DFT results

With rev-vdW-DF2, we obtain for monatomic chlorine adsorbed on the (100) facet of CoSi terminated by both Co and Si after adsorption of 16.6 silicon atoms per square nanometer (simulation cell of 1.56 nm² in the surface plane) (remark: the surface itself rearranges; the layer rearranges into a lower form than its reference) a shortest bond from adsorbate Cl to surface Si of 2.09 Å.
With rev-vdW-DF2, we obtain for SiClI₃ adsorbed on Si-terminated t-WSi₂(112) (remark: an adsorbate has partly split) a shortest bond from adsorbate Cl to surface Si of 2.17 Å, a shortest bond from adsorbate I to surface Si of 2.57 Å, a Cl-Si bond length within the adsorbate of 2.64 Å and a longest Si-I bond length within the adsorbate of 2.90 Å.
With r²SCAN+rVV10, we obtain for SiH2Cl2 adsorbed on bare Si(100), with buckled dimers (p(2×2)) (coverage 0.85 per nm², intact) (remark: at best metastable, as a reacted form is lower in r2SCAN+rVV10) a shortest bond from adsorbate Cl to surface Si of 2.68 Å, a largest change in Si-Cl bond length on adsorption of 0.056 Å and a largest change in Si-H bond length on adsorption of -0.006 Å.
With r²SCAN+rVV10, we obtain for BCl₃ adsorbed on the clean β-Si₃N₄(0001) surface (intact molecule, surface coverage 0.67 nm^-2) (remark: the surface is metastable, as it has a lower form; at best metastable, as a reacted form is lower in r2SCAN+rVV10) a shortest bond from adsorbate Cl to surface Si of 2.37 Å, a shortest bond from adsorbate B to surface N of 1.51 Å and a largest change in B-Cl bond length on adsorption of 0.150 Å.
Calculations on MoOCl₄ on Si-terminated tetragonal MoSi₂(112) with 12.1 preadsorbed O atoms per nm² (simulation cell of 1.24 nm² in the surface plane) with rev-vdW-DF2 (remark: the surface itself rearranges; an adsorbed state may be short-lived; it may split as it lands; the layer has a lower arrangement that the search missed; may include a further rebuilding of the surface) yield a shortest bond from adsorbate Cl to surface Si of 2.23 Å, a shortest bond from adsorbate O to surface Si of 1.69 Å, a longest Mo-Cl bond length within the adsorbate of 2.62 Å and a Mo-O bond length within the adsorbate of 1.82 Å.